Computed values

Bi1 I1 O2 Sr1 (#63), ε_[100] = -1%, uniaxial by PBEsol+D3 => orientationally averaged effective hole mass (harmonic average) 1.671 m0, E_strained − E_unstrained 0.704 meV per atom, uniaxial stress σ (positive in tension) -1.032 GPa
Mg1 O2 Zn1 (#31), ε_[010] = +1%, uniaxial by PBE+D3(BJ) => orientationally averaged effective hole mass (harmonic average) 0.945 m0, E_strained − E_unstrained 0.177 meV per atom, uniaxial stress σ (positive in tension) 0.575 GPa
Al1 In1 O3 (#140) by DFT (LDA) (remark: doubtful) => orientationally averaged effective hole mass (harmonic average) 2.367 m0
W3MoSe6Te2 (P-6m2) by rev-vdW-DF2 (remark: doubtful: the gap is so narrow that the bands may be inverted) => orientationally averaged effective hole mass (harmonic average) 1.177 m0
Mg1 Pb2 Se2 Te1 (#164), ε_[0001] = +1.6%, uniaxial by DFT (LDA) (remark: doubtful: the gap is so narrow that the bands may be inverted) => orientationally averaged effective hole mass (harmonic average) 0.223 m0
ferroelectric LiTaO3 (R3c), -0.5% uniaxial strain along [11-20] by DFT-PBEsol (remark: doubtful) => orientationally averaged effective hole mass (harmonic average) 2.109 m0
Al2 N5 Sc2 Y1 (#166) by DFT-PBEsol => orientationally averaged effective hole mass (harmonic average) 0.434 m0
O10 Ta3 V1 (#38), +1.5% shear, axes [001] and [100] by DFT-PBE (remark: doubtful) => orientationally averaged effective hole mass (harmonic average) 3.846 m0
Ge6 Se1 Te5 (#8) by DFT-PBEsol (remark: doubtful) => orientationally averaged effective hole mass (harmonic average) 0.132 m0
Mg1 O4 Sn1 Zn2 (#8), ε_[001] = +1.5%, uniaxial by DFT (LDA) => orientationally averaged effective hole mass (harmonic average) 1.270 m0, E_strained − E_unstrained 0.663 meV per atom, uniaxial stress σ (positive in tension) 1.213 GPa
O4 Si1 Zr1 (#5) by PBEsol+U (remark: doubtful) => orientationally averaged effective hole mass (harmonic average) 2.268 m0
In1 Te1 (#194) by PBEsol+D3 (remark: doubtful: the gap is so narrow that the bands may be inverted) => orientationally averaged effective hole mass (harmonic average) 0.080 m0 [experiment: In1 Te1 (tetragonal, I4/mcm): hole mass = 0.26 m_e]
Ga2SeS (P-6m2), -2.4% biaxial strain in the (0001) plane by DFT (LDA) => orientationally averaged effective hole mass (harmonic average) 0.333 m0, E_strained − E_unstrained 12.02 meV per atom, direction-averaged in-plane stress σip (positive for tension) -3.570 GPa
Ga3 In1 S4 (#156) by PBE+D3(BJ) => orientationally averaged effective hole mass (harmonic average) 0.370 m0
Al1 In1 O6 Sc2 (#8), cell parameters taken from Sc2GaAlO6 by DFT-PBE => orientationally averaged effective hole mass (harmonic average) 3.284 m0
Al1 Ga1 In4 Se3 Te3, 2D sheet, +1.5% in-plane biaxial strain by DFT-r2SCAN => orientationally averaged effective hole mass (harmonic average) 2.210 m0, E_strained − E_unstrained 3.565 meV per atom, average in-plane stress (tensile positive) 1.044 N/m
Hf1 Se2 (#122) by DFT-PBE (remark: doubtful) => orientationally averaged effective hole mass (harmonic average) 2.040 m0
cubic perovskite BaTiO3 by vdW-DF-cx (remark: doubtful) => orientationally averaged effective hole mass (harmonic average) 1.119 m0
hexagonal LiI by PBE+D3 => orientationally averaged effective hole mass (harmonic average) 0.920 m0
Al1 Ga1 Mg1 O4 (#74), (001) biaxial strain, ε = -1% by DFT-PBE (remark: doubtful) => orientationally averaged effective hole mass (harmonic average) 1.797 m0
Bi1 N4 O4 Ta3 (#8) by DFT-r2SCAN (remark: doubtful) => orientationally averaged effective hole mass (harmonic average) 1.161 m0
S3 Sb2, 2D sheet, +1.6% in-plane biaxial strain by revPBE+D3(BJ) (remark: doubtful) => orientationally averaged effective hole mass (harmonic average) 0.908 m0
moganite (SiO2) (#15), ε_[001] = -1%, uniaxial by DFT-r2SCAN (remark: doubtful) => orientationally averaged effective hole mass (harmonic average) 3.156 m0
Ge1 N8 Si3 Sn2 (#6), uniaxially strained by +2.4% along [001], zero transverse strain by DFT-PBE (remark: doubtful: the cell isn't fully relaxed) => orientationally averaged effective hole mass (harmonic average) 2.661 m0, E_strained − E_unstrained 4.338 meV per atom, uniaxial stress σ (positive in tension) 4.863 GPa